Formula  Space group  System  Method  Remark  Net moment [μB/atom]
cubic BaSrCrTaO6  F-43m, No. 216  at 8 gigapascals  HSE06  not the ground state  0.3